Crystal & System & Method & Remark & Stable charge with the Fermi level at the VBM of amorphous ZrO2 [e] & Stable charge with the Fermi level at the CBM of amorphous ZrO2 [e] \\
\hline
H interstitial near the amorphous ZrO$_{2}$/amorphous Al$_{2}$O$_{3}$ interface & site in a-Al$_{2}$O$_{3}$ at 2.2 Å from interface no. 1, bound to 1 O in the +1 state and to 1 Al in the -1 state & HSE06 hybrid DFT & one site in one model; shallow levels aren't counted & 1 & -1 \\